Simulation summary

A sheet of Ni2AsSe2 (two layers, turned 180°, Se over Se) was studied in LDA, where its WF equals 5.39 eV.

Within SevenNet-0 (machine-learned potential), Pt₄NiCu₃ [P4/mmm] is found to have a formation energy from the elements of -0.15 eV atom⁻¹.

CsRbH₂Te₂ [P2₁/m] (2/2 superlattice) was studied in HSE, where its CBM effective mass equals 0.37 m_0.

Within BEEF-vdW, epsilon-Cu₃Sn [Pmmn] is found to have an electronic density of states near the Fermi level (within about 0.4 eV) of 0.260 states/eV per atom.

Within HSE, MnCoFe₆Pd₂Ni₂ [Pm] (2/2 superlattice) is found to have an electronic density of states near the Fermi level (within about 0.4 eV) of 0.359 states/eV per atom, a spin polarization around the Fermi energy of -47.36 % and a largest atomic spin magnetic moment of 3.740 μB.

VWNi₈ [Pmmm] (1/1 superlattice) was studied in GGA-PBEsol, where its formation energy from the elements equals -0.07 eV atom⁻¹.

Within SevenNet-l3i5 (machine-learned potential), Fe₂SiSe [Cmcm] (remark: doubtful: it relaxed to a cell whose proportions differ from the given one's by over 8%) is found to have a bulk modulus K of 122 GPa.

LuScCu2Si2 [P-3m1] (1 + 1 superlattice) was studied in optB88-vdW, where its electronic density of states near the Fermi level (within about 0.4 eV) equals 0.430 states/eV per atom.

Ti2Cu3 [P4/nmm] was studied in r²SCAN, where its electronic density of states near the Fermi level (within about 0.4 eV) equals 0.427 states/eV per atom, its spin polarization around the Fermi energy equals 5.62 % and its largest atomic spin magnetic moment equals 0.347 μB.

TaSbRh₆ [P4/mmm] (2/2 superlattice) was studied in OFR2, where its electronic density of states near the Fermi level (within about 0.4 eV) equals 0.659 states/eV per atom.

NbMoAs₂ [Pc] (2/2 superlattice) was studied in PET-MAD-S 1.6 (machine-learned potential), where its bulk modulus K equals 161 GPa.

Within LDA, Fe₄Co₂SiGe [P-4m2] (1/1 superlattice) is found to have a net magnetization of 1.20 μB/atom.

Within MACE-MPA-0 (machine-learned potential), Pb2CdSnSe2S2 [Pm] (1 + 1 superlattice) is found to have a Debye temperature derived from elastic moduli of 180.9 K.

TiTa [Pmmn] was studied in HISS, where its calculated band gap equals 0.00 eV.

Sr₂MgZnP₂F₂ [P2₁/m] (2/2 superlattice) was studied in HSE, where its formation energy from the elements equals -2.10 eV atom⁻¹.

Within r2SCAN+SOC, BaSrCu₆Si₂ [P-4m2] (1/1 superlattice) is found to have a calculated band gap of 0.00 eV.